Computed values

Compound  Space group  Theory  Result
Sc3S4  Pm-3m  r2SCAN+rVV10  density 3.21 g/cm3; ΔE vs. competing phases 110 meV atom⁻¹; atomization energy per atom 5.70 eV/atom; N(EF) 0.21 per eV per atom
BaZn2  Imma  r²SCAN  density 5.76 g/cm3; atomization energy per atom 1.86 eV/atom; N(EF) 0.54 per eV per atom
RhTa2Se5  Cmcm  GGA-PBE  density 7.14 g/cm3; ΔE vs. competing phases 13 meV atom⁻¹; atomization energy per atom 5.12 eV/atom; N(EF) 0.40 per eV per atom
Ca3SbAs  R-3  r2SCAN+rVV10  density 3.12 g/cm3; ΔE vs. competing phases 80 meV atom⁻¹; atomization energy per atom 3.72 eV/atom
Zn2AlSiP4  I-42m  r²SCAN  density 3.29 g/cm3; ΔE vs. competing phases 87 meV atom⁻¹; atomization energy per atom 3.47 eV/atom; N(EF) 0.38 per eV per atom
P4S  Pmmn  r2SCAN+rVV10  density 2.33 g/cm3; ΔE vs. competing phases -4 meV atom⁻¹; atomization energy per atom 3.53 eV/atom
PrPd2Al3  P6/mmm  r²SCAN  density 6.59 g/cm3; ΔE vs. competing phases -44 meV atom⁻¹; N(EF) 0.42 per eV per atom
Rb2KScBr6  Fm-3m  r2SCAN+rVV10  density 3.37 g/cm3; ΔE vs. competing phases 51 meV atom⁻¹; atomization energy per atom 3.54 eV/atom